ZrV₂S₅Se in Cm, #8 by HSE06 hybrid DFT => density of states within about 0.2 eV of the Fermi level 0.152 states/eV per atom, spin polarisation near the Fermi level 58.28 %, largest spin moment on one atom 1.233 μB
LuTi2Mn3 in P4/mmm by DFT (PBEsol) => density of states within about 0.2 eV of the Fermi level 0.972 states/eV per atom, spin polarisation near the Fermi level -68.67 %, largest spin moment on one atom 1.464 μB
L12 PtNi₃, under biaxial strain of -2% in the (110) plane by HSE06 hybrid DFT (remark: doubtful: the cells may be in different spin or electronic states, so their differences needn't come from the stated change) => density of states within about 0.2 eV of the Fermi level 0.314 states/eV per atom, spin polarisation near the Fermi level -58.62 %, largest spin moment on one atom 1.159 μB, energy relative to the unstrained cell -59.27 meV/atom, mean in-plane stress, positive in tension -6.221 GPa
TaRu2Al in I-4m2 by DFT-LDA => density of states within about 0.2 eV of the Fermi level 0.524 states/eV per atom, mean Fermi velocity 4.239 10⁵ m/s
ZrRuNiAl in F-43m by DFT-LDA => density of states within about 0.2 eV of the Fermi level 0.666 states/eV per atom, mean Fermi velocity 3.856 10⁵ m/s
β-Sn in I41/amd, -0.8% biaxial strain in the (100) plane by LAK => density of states within about 0.2 eV of the Fermi level 0.470 states/eV per atom, mean Fermi velocity 12.73 10⁵ m/s, energy relative to the unstrained cell 0.944 meV/atom, mean in-plane stress, positive in tension -0.640 GPa
Rh₂PtSn in P4/mmm, #123 by r2SCAN meta-GGA => density of states within about 0.2 eV of the Fermi level 0.723 states/eV per atom, mean Fermi velocity 3.977 10⁵ m/s, Drude plasma energy (mean over directions) 4.809 eV, Drude plasma energy (in the basal plane) 4.615 eV, Drude plasma energy (along c) 5.176 eV, resistivity times mean free path, ρλ (mean over directions) 9.525 10⁻¹⁶ Ω m²
Cd₃TiRh₄ in P4/mmm, #123 by r2SCAN meta-GGA => density of states within about 0.2 eV of the Fermi level 0.425 states/eV per atom
Zr₃SiSe in Cmcm, #63, under biaxial strain of +0.8% in the (001) plane by vdW-DF3-opt1 => density of states within about 0.2 eV of the Fermi level 0.623 states/eV per atom, energy relative to the unstrained cell 1.370 meV/atom, mean in-plane stress, positive in tension 1.264 GPa
Sr₄As₂N in I4/mmm, #139 by HISS (remark: doubtful: the average over energy may be far from the value at the Fermi level itself, and can even change the other way) => density of states within about 0.2 eV of the Fermi level 0.556 states/eV per atom
A15 V₃Pt, under biaxial strain of +2.4% in the (001) plane by DFT (PBEsol) => density of states within about 0.2 eV of the Fermi level 1.452 states/eV per atom, energy relative to the unstrained cell 21.69 meV/atom, mean in-plane stress, positive in tension 10.29 GPa
Rh₃CuAl₄ in P4/mmm, #123 by SCAN => density of states within about 0.2 eV of the Fermi level 0.214 states/eV per atom
Ba₄La₂AlInO₂ in I4/mmm, #139 by HISS => density of states within about 0.2 eV of the Fermi level 0.543 states/eV per atom
Ca₂CdSnN in P4/mmm, #123 by TM => density of states within about 0.2 eV of the Fermi level 0.543 states/eV per atom
BaIr₂Sb₂ in I4/mmm, #139 by HSE06 hybrid DFT => density of states within about 0.2 eV of the Fermi level 0.428 states/eV per atom
InGaAsSb in P3m1, #156 by DFT-LDA => density of states within about 0.2 eV of the Fermi level 0.127 states/eV per atom
Ba₂GaAl in R3m, #160, under biaxial strain of +1.5% in the (0001) plane by DFT (PBEsol) => density of states within about 0.2 eV of the Fermi level 0.710 states/eV per atom, energy relative to the unstrained cell 3.530 meV/atom, mean in-plane stress, positive in tension 0.970 GPa
Hf₂NbC₃ in P3̄m1, #164, uniaxial strain ∥ [0001]: +1.6% by DFT-LDA => density of states within about 0.2 eV of the Fermi level 0.268 states/eV per atom, energy relative to the unstrained cell 4.346 meV/atom, uniaxial stress, positive in tension 7.277 GPa
niobium gallium carbide MAX phase in P6₃/mmc, #194 by OFR2 => density of states within about 0.2 eV of the Fermi level 0.438 states/eV per atom
Ti2InS in R3m by WC => density of states within about 0.2 eV of the Fermi level 0.820 states/eV per atom, mean Fermi velocity 2.522 10⁵ m/s
rhombohedral trinickel carbide, under biaxial strain of -1.2% in the (0001) plane by HSE06 hybrid DFT => density of states within about 0.2 eV of the Fermi level 0.380 states/eV per atom, energy relative to the unstrained cell 2.525 meV/atom, mean in-plane stress, positive in tension -3.719 GPa
ZrCu₂Ga in Fm3̄m, #225, uniaxial strain ∥ [111]: -0.75% by HISS+SOC => density of states within about 0.2 eV of the Fermi level 0.222 states/eV per atom, mean Fermi velocity 9.874 10⁵ m/s, energy relative to the unstrained cell 0.461 meV/atom, uniaxial stress, positive in tension -1.380 GPa
Ta3In in Cmmm by HSE06 hybrid DFT => density of states within about 0.2 eV of the Fermi level 0.637 states/eV per atom, mean Fermi velocity 4.722 10⁵ m/s
NiAl₂ in Cmmm, #65 by LAK => density of states within about 0.2 eV of the Fermi level 0.363 states/eV per atom
TiIrCu₂ in P4/mmm, #123 by r2SCAN meta-GGA => density of states within about 0.2 eV of the Fermi level 0.843 states/eV per atom, mean Fermi velocity 2.750 10⁵ m/s, Drude plasma energy (mean over directions) 4.028 eV, Drude plasma energy (in the basal plane) 4.502 eV, Drude plasma energy (along c) 2.854 eV, resistivity times mean free path, ρλ (mean over directions) 10.39 10⁻¹⁶ Ω m²
RuRh₂Ag in P3m1, #156, using the RuCo₂Ag cell parameters by PBEsol+SOC => density of states within about 0.2 eV of the Fermi level 1.221 states/eV per atom
Sc₆Sn₂N in Fm3̄m, #225 by LAK => density of states within about 0.2 eV of the Fermi level 1.090 states/eV per atom
Mn₃Ga₂Al in Cmmm, #65, +3% shear deformation between [010] and [001] by mBEEF => density of states within about 0.2 eV of the Fermi level 0.467 states/eV per atom, spin polarisation near the Fermi level -36.82 %, largest spin moment on one atom 2.930 μB
MnNi₂Al₃ in P4/mmm, #123 by SOGGA => density of states within about 0.2 eV of the Fermi level 0.462 states/eV per atom, spin polarisation near the Fermi level -17.10 %, largest spin moment on one atom 2.079 μB
Ga₂PN in P4/mmm, #123 by DFT (PBEsol) => density of states within about 0.2 eV of the Fermi level 0.422 states/eV per atom, mean Fermi velocity 5.449 10⁵ m/s
GeSi₇C₂ in R3m, #160 by HSE12s => density of states within about 0.2 eV of the Fermi level 0.039 states/eV per atom
Zr₂PtSi₂ in P4/mbm, #127 by DFT (PBEsol) => density of states within about 0.2 eV of the Fermi level 0.475 states/eV per atom, shear modulus (Hill average) 94.66 GPa, Young's modulus (Hill average) 241.2 GPa, elastic constant C11 295.5 GPa, elastic constant C12 116.3 GPa, elastic constant C13 136.9 GPa